DFT results

When hexagonal diamond Si (P63/mmc) is calculated with modified Tersoff (force field), the E − E(diamond structure) is 0.000 meV per atom.